Computed values

| crystal | case | theory | remark | relative free energy of the H-transfer TS6 with respect to the isolated reactants at 25 °C [kJ/mol] |
|---|---|---|---|---|
| aqueous etching reaction in which HF acts with H₃PO₄ to split the Si–N bond of Si(NH₂)₃-N(SiH₃)₂ (a model cluster for Si3N4) | 3 further explicit waters, etchant at 1 mol/L, its parts already together, associative path | r2SCAN-D4/SMD//B3LYP-D4 | this method missed its lab check; in ωB97M-V/SMD it lies below a neighboring minimum, so is no barrier from that side | -78.3 |